First-principles data

According to HSE06 on r²SCAN geometries, a Ga atom (neighbours O at 1.86, 1.87, 1.99 and 2.02 Å; H at 1.65 Å; nearest metal Zn at 2.93 Å; 1.65 Å from the defect) at an O vacancy holding one H (charge -1; as H on metal; the missing O was bonded to 3 In and 1 Ga; nearest metals Ga at 2.0 Å, Ga at 2.2 Å, In at 2.3 Å, In at 2.3 Å and In at 2.9 Å) in a-InGaZnO4 (remark: such values missed their lab check; a learned potential made the glass; metals trap two of the electrons, and in HSE06 such forms are almost never as stable as charge +1; includes a lasting rearrangement of the glass) has a C_Q (e²qQ/h) of ⁷¹Ga of -24.8 MHz and an electric field gradient asymmetry parameter of 0.66.
According to HSE06 on r²SCAN geometries, a Ga atom (bonded to 4 O at 1.82 to 1.89 Å) in amorphous In-Ga oxide (In:Ga = 3:1) (defect-free, quenched sample 4) (remark: such values missed their lab check; a learned potential made the glass) has a C_Q (e²qQ/h) of ⁷¹Ga of 20.4 MHz.
At the HSE06 on r²SCAN geometries level, a Ga atom (bonded to 5 O at 1.84 to 2.25 Å) in amorphous indium-gallium oxide (1:5 In:Ga) (quenched sample no. 2, free of defects) (remark: such values missed their lab check; a learned potential made the glass) shows a C_Q (e²qQ/h) of ⁷¹Ga of -19.9 MHz.
At the HSE06 on r²SCAN geometries level, a Ga atom (bonded to 5 O; 3.03 Å from the defect) at interstitial H (charge +1; as a hydroxyl; nearest metals In at 2.4 Å, Ga at 2.5 Å, Ga at 2.6 Å, Ga at 2.8 Å and Ga at 3.0 Å) in amorphous 1:4:1 indium-gallium-zinc oxide (remark: such values missed their lab check; a learned potential made the glass) shows a C_Q (e²qQ/h) of ⁷¹Ga of -10.7 MHz.
According to HSE06 on r²SCAN geometries, a Ga atom (bonded to 4 O at 1.79 to 1.86 Å) in amorphous 1:2:1 indium-gallium-zinc oxide (quenched sample no. 4, free of defects) (remark: such values missed their lab check; a learned potential made the glass) has a C_Q (e²qQ/h) of ⁷¹Ga of 16.6 MHz.
At the LAK on r²SCAN geometries level, a Ga atom (bonded to 5 O at 1.84 to 2.08 Å) (the lower in coupling of 2 such) in amorphous 1:3:2 indium-gallium-zinc oxide (quenched sample no. 3, free of defects) (remark: such values missed their lab check; a learned potential made the glass; the sign means little, as η is near 1) shows a C_Q (e²qQ/h) of ⁷¹Ga of -11.6 MHz.
According to r²SCAN with semicore states, a Ga atom (bonded to 4 O at 1.84 to 1.86 Å) in amorphous 2:1:3 indium-gallium-zinc oxide (quenched sample no. 2, free of defects) (remark: such values missed their lab check; a learned potential made the glass) has a C_Q (e²qQ/h) of ⁷¹Ga of -9.1 MHz.
According to HSE06 on r²SCAN geometries, a Ga atom (with a share of the trapped electrons; neighbours O at 1.84, 1.93 and 1.99 Å; nearest metal Ga at 2.61 Å; 1.45 Å from the defect) at an O vacancy (charge 0; the missing O was bonded to 3 Ga; nearest metals Ga at 1.4 Å, Ga at 1.6 Å, Ga at 2.3 Å, Ga at 3.4 Å and Zn at 3.4 Å) in amorphous Ga-Zn oxide (Ga:Zn = 2:1) (remark: such values missed their lab check; a learned potential made the glass) has a C_Q (e²qQ/h) of ⁷¹Ga of -26.9 MHz and an electric field gradient asymmetry parameter of 0.72.
According to HSE06 on r²SCAN geometries, a Ga atom (with a share of the trapped electrons; neighbours O at 1.86, 1.89 and 1.94 Å; nearest metal In at 2.69 Å; 1.48 Å from the defect) at an O vacancy holding one H (charge -1; as H on metal; the missing O was bonded to 1 In, 1 Ga and 2 Zn; nearest metals Ga at 1.5 Å, In at 1.9 Å, Zn at 2.2 Å, In at 3.0 Å and In at 3.6 Å) in amorphous In-Ga-Zn oxide (In:Ga:Zn = 2:1:2) (remark: such values missed their lab check; a learned potential made the glass; metals trap two of the electrons, and in HSE06 such forms are almost never as stable as charge +1; the sign means little, as η is near 1) has a C_Q (e²qQ/h) of ⁷¹Ga of -16.1 MHz and an electric field gradient asymmetry parameter of 0.91.
According to DFT-r2SCAN, a Ga atom (bonded to 4 O at 1.84 to 1.90 Å) (the lower in coupling of 2 such) in a-Ga2O3 (quenched sample no. 4, free of defects) (remark: such values missed their lab check; a learned potential made the glass) has a C_Q (e²qQ/h) of ⁷¹Ga of 12.4 MHz and an electric field gradient asymmetry parameter of 0.51.
According to HSE06 on r²SCAN geometries, a Ga atom (bonded to 4 O at 1.78 to 1.92 Å) in amorphous 4:2:3 indium-gallium-zinc oxide (quenched sample no. 4, free of defects) (remark: such values missed their lab check; a learned potential made the glass) has a C_Q (e²qQ/h) of ⁷¹Ga of -26.4 MHz.
According to LAK on r²SCAN geometries, a Ga atom (bonded to 4 O; 3.60 Å from the defect) at an O vacancy (charge +2; the missing O was bonded to 2 Ga and 1 Zn; nearest metals Ga at 2.0 Å, Zn at 2.4 Å, Ga at 2.9 Å, Ga at 3.0 Å and Ga at 3.1 Å) in amorphous gallium-zinc oxide (5:1 Ga:Zn) (remark: such values missed their lab check; a learned potential made the glass; includes a lasting rearrangement of the glass) has a C_Q (e²qQ/h) of ⁷¹Ga of 16.3 MHz.